Calculated properties

Within DFT (LDA), a nanosheet of BiSbI<sub>6</sub> is found to have an IP of 6.16 eV.
The (010) surface plane of aluminum gallium arsenide AlGaAs<sub>2</sub> (Cm) (9.9 Å film) was studied in HSE06@PBE, where its IP equals 5.66 eV.
A nanosheet of β-GaSe (1 layer) was studied in DFT (LDA), where its IP equals 6.04 eV. When GaSe (phase not stated) is measured, the ionisation energy is 5.4 eV.
Within HSE06@PBE, the (010) surface plane of Ga<sub>3</sub>PAs<sub>2</sub> (Imm2) (5.9 Å film) is found to have an IP of 5.59 eV.
Within DFT-PBE, the (100) surface of Ga4AlP5 (I-4) (13.1 Å film) is found to have an IP of 4.68 eV.
The (110) surface plane of cubic BP (16.1 Å film) was studied in HSE06@PBE, where its IP equals 5.92 eV.
The (11-20) surface of BaPbSSe (R3m) (9.0 Å film) was studied in DFT-PBEsol, where its IP equals 4.17 eV.
Within DFT-PBE, the (110) surface plane of K<sub>6</sub>Cl<sub>5</sub>Br (P2/m) (3.9 Å film) is found to have an IP of 5.53 eV.
Within DFT (r2SCAN), the (010) surface of marcasite-type OsP2 (Pnnm) (14.7 Å film) is found to have an IP of 5.60 eV.
Within HSEsol, a sheet of Al6Te3Se2S (remark: doubtful) is found to have an IP of 5.74 eV.
Within PBE0@PBE, the (111) surface of C (Fd-3m) (6.2 Å film, hydrogen-capped) is found to have an IP of 4.77 eV.
Within DFT-PBE, the (11-20) surface plane of calcium gallium aluminum arsenide CaGaAl<sub>2</sub>As (P3m1) (4.2 Å film) is found to have an IP of 4.20 eV.